First-principles data

* alpha-cristobalite SiO₂ (101) surface, single silanol coverage 4.9 /nm², reaction O-Ru(C5H5)* + N2H4 → O-Ru(NHNH2)* + CpH (co-reactant's ligand exchange; following O-H* + RuCp2 → O-Ru(C5H5)* + CpH; the grafted Ru is bonded to one O and one OH of the surface), 1.63 nm² slab cell: ωB97M-V//r²SCAN+rVV10 (remark: not checked against measurements) adsorption energy before reaction (negative if bound) -1.48 eV, reaction energy (from the separated reactants to the separated products) 2.79 eV, reaction energy (from the separated reactants to the separated products, at the best site found) 1.74 eV, reaction energy (from the separated reactants to the adsorbed products, before desorption) 0.34 eV, desorption energy of the gaseous product 2.45 eV
* hydroxylated α-Al₂O₃(0001) with 15.3 bridging OH/nm², reaction O-AlMe2* + H2O2 → O-AlMe(OMe)* + H2O (oxidant's insertion; following O-H* + AlMe3 → O-AlMe2* + CH4; the grafted Al is bonded to one O and one OH of the surface), 1.37 nm² slab cell: HSE06-D3(BJ)//r²SCAN+rVV10 (remark: not checked against measurements) adsorption energy before reaction (negative if bound) -0.68 eV, reaction energy (from the separated reactants to the separated products) -4.01 eV, reaction energy (from the separated reactants to the separated products, at the best site found) -4.17 eV, reaction energy (from the separated reactants to the adsorbed products, before desorption) -4.71 eV, desorption energy of the gaseous product 0.70 eV
* clean 2×1-reconstructed Si(001) surface containing rebonded SB steps, reaction C2H4(g) → C2H4* (addition to dangling bonds; one C atom bonds to each site) at the two atoms of the upper terrace's last dimer (bare Si and bare Si), 4.73 nm² slab cell: rev-vdW-DF2//r²SCAN+rVV10 (remark: not checked against measurements; the steps were kept buckled, though a level form with spins is lower in some methods) adsorption energy before reaction (negative if bound) -0.56 eV, reaction energy (from the separated reactants to the product) -2.04 eV
* clean (110) surface of InP, reaction Ga(C2H5)3(g) → Ga(C2H5)2* + C2H5* (dissociative adsorption; Ga(C2H5)2 goes to the P atom and C2H5 to the In atom) at two top atoms that surface each other across a trough (bare In and bare P), 1.47 nm² slab cell: rev-vdW-DF2//r²SCAN+rVV10 (remark: not checked against measurements) adsorption energy before reaction (negative if bound) -1.30 eV, reaction energy (from the separated reactants to the product) -1.19 eV
* stepped (0001) surface of 4H-SiC (bilayer step height), all other surface sites capped by H, reaction SiH2(g) → SiH2* (addition to dangling bonds; the Si atom bridges the two sites) at two neighbouring atoms of a step's edge (bare C and bare C), 2.62 nm² slab cell: RPBE//r²SCAN+rVV10 (remark: not checked against measurements; a structure isn't fully relaxed; one of the step's bonds has already formed) adsorption energy before reaction (negative if bound) -3.07 eV
* HfF₄(100), ligand transfer F* + AlCl(CH3)2 → CH3* + AlFCl(CH3), which hands CH3 to a top Hf atom (originally bonded to 6 F), lateral cell area of 1.52 nm²: RPBE//r²SCAN+rVV10 (remark: not checked against measurements) adsorption energy before reaction (negative if bound) -0.30 eV, reaction energy (from the separated reactants to the separated products) 0.49 eV, reaction energy (from the separated reactants to the adsorbed products, before desorption) -0.08 eV, desorption energy of the gaseous product 0.57 eV
* AlN (10-10) surface, NH₂:Al = 1:1 and H:N = 1:1 in the top layer, NH₂ on Al and H on N, reaction N-H* + HfCl4 → N-HfCl3* + HCl (first ligand exchange), 0.93 nm² slab cell: rev-vdW-DF2//r²SCAN+rVV10 (remark: not checked against measurements) adsorption energy before reaction (negative if bound) -1.87 eV, reaction energy (from the separated reactants to the separated products, at the best site found) -0.39 eV
* bare Cu2O(111), ligand transfer O* + Hacac → O-H* + acac*, which hands acac to a top Cu atom (originally bonded to 1 O), 1.24 nm² cell: rev-vdW-DF2//r²SCAN+rVV10 (remark: not checked against measurements) adsorption energy before reaction (negative if bound) -1.25 eV, reaction energy (from the separated reactants to the product) -1.17 eV
* dimerized Ge(100)-(2×1) with one terminal Ge-Cl bond per dimer atom, etch step (*Ge)2(*GeCl)GeCl + NH3(g) → (*Ge)2(*GeCl)Ge(NH2) + HCl(g) (NH3 replacing Cl), periodic slab with a lateral area of 1.28 nm²: HSE06-D3(BJ)//r²SCAN+rVV10 with a ωB97M-V cluster correction (remark: not checked against measurements) adsorption energy before reaction (negative if bound) -0.37 eV, reaction energy (from the separated reactants to the separated products) 0.59 eV, reaction energy (from the separated reactants to the adsorbed products, before desorption) 0.42 eV, desorption energy of the gaseous product 0.16 eV
* bare alpha-MoO₃(010), ligand transfer O* + SF4 → O-SF3* + F*, which hands F to a top Mo atom (originally bonded to 6 O), lateral cell area of 1.29 nm²: ωB97M-V//r²SCAN+rVV10 (remark: not checked against measurements; the slab may be too thin) adsorption energy before reaction (negative if bound) -0.35 eV, reaction energy (from the separated reactants to the product) 0.55 eV, reaction energy (from the separated reactants to the product, at the best site found) 0.38 eV
* Si0.5Ge0.5(100)-(2×1), with one H on each dimer atom, etch step (*Si)2SiF2 + HF(g) → (*Si)SiF3 + *SiH (HF breaking the Si-Si back bond; once the site has reacted with 1 HF), at the Si that starts bonded to F at 1.60, F at 1.61, Si at 2.34 and Si at 2.35 Å, whose 2.35 Å bond breaks, 1.22 nm² cell: HSE06-D3(BJ)//r²SCAN+rVV10 with a ωB97M-V cluster correction (remark: not checked against measurements; one random arrangement of the alloy) adsorption energy before reaction (negative if bound) -0.27 eV, reaction energy (from the separated reactants to the product) -1.31 eV
* SnF4(001), ligand transfer F* + Si(CH3)4 → CH3* + SiF(CH3)3, which hands CH3 to a top Sn atom (originally bonded to 6 F), 1.65 nm² cell: rev-vdW-DF2//r²SCAN+rVV10 (remark: not checked against measurements) adsorption energy before reaction (negative if bound) -0.24 eV, reaction energy (from the separated reactants to the separated products) -1.56 eV